DFT results

Crystal & Space group & Functional & Result & expt. \\
\hline
sulvanite Cu3NbTe4 & P-43m & r²SCAN & lattice thermal conductivity along a at 300 K by the Boltzmann equation in r2SCAN 5.01 W/(m K); lattice thermal conductivity along b at 300 K by the Boltzmann equation in r2SCAN 5.01 W/(m K); lattice thermal conductivity along c at 300 K by the Boltzmann equation in r2SCAN 5.01 W/(m K); free path beyond which half of the heat is carried at 300 K by the Boltzmann equation in r2SCAN 82.4 nm; mean lattice thermal conductivity with one isotope of each element at 300 K by the Boltzmann equation in r2SCAN 5.09 W/(m K); share of the heat-carrying phonons' scattering that is by four-phonon collisions at 300 K by the Boltzmann equation in r2SCAN 8.5 % & - \\
Y3AgN & Imma, No. 74 & r²SCAN & formation energy -0.9 eV/atom & - \\
hafnon (HfSiO4) & - & r2SCAN0 & electronic permittivity 3.42; lowest optical vibration at Γ 150 cm⁻¹; highest vibration at Γ, with the longitudinal shift 1145 cm⁻¹ & HfSiO4 (phase not stated): electronic permittivity 3.8 \\
TaRuP & Pnma, No. 62 & r2SCAN, from the optical spectrum & plasma energy of the free electrons 2.07 eV & - \\
K2NaMnO4 & P2_1/m, No. 11 & r2SCAN+U, with HSE06's ε∞ & static dielectric constant 7 & - \\
BaRhBi2 & Cmcm, No. 63 & r²SCAN & volume 30 Å³/atom & - \\
(100)-oriented Sr2Ga2TaSbO10 surface & P-1, No. 2 & r²SCAN & surface energy 1.2 J/m2 & - \\
MgAl2GeN4 & Pmn2_1, No. 31 & DD-r2SCANH with spin-orbit coupling & excess of the least direct gap over the band gap by DD-r2SCANH 0.00 eV & - \\
La3ZnSi3 & Imm2, No. 44 & r²SCAN & formation energy -0.8 eV/atom & - \\
Li2Ag5Ga & Pbam, No. 55 & r²SCAN & shear modulus 26 GPa; Young's modulus 70 GPa & - \\
BiMnO3 & Pnma & Meep, on r2SCAN & wire-grid extinction ratio at 365 nm 6.4 dB; wire-grid transmittance at 365 nm 86 % & - \\
Cs2Mg3Te4 & Ibam & Boltzmann equation in r2SCAN+rVV10 & share of the lattice thermal conductivity that is tunnelling between modes at 300 K by the Boltzmann equation in r2SCAN 13.11 %; ratio of the best direction's lattice thermal conductivity to the worst's at 300 K by the Boltzmann equation in r2SCAN 1.43; lattice thermal conductivity in r2SCAN with dispersion forces at 300 K in the worst direction 0.637 W/(m K); mean width of the phonons, as a share of their frequency, at 300 K by the Boltzmann equation in r2SCAN 2.09 %; mean lattice thermal conductivity at 300 K by the Boltzmann equation in r2SCAN 0.80 W/(m K) & - \\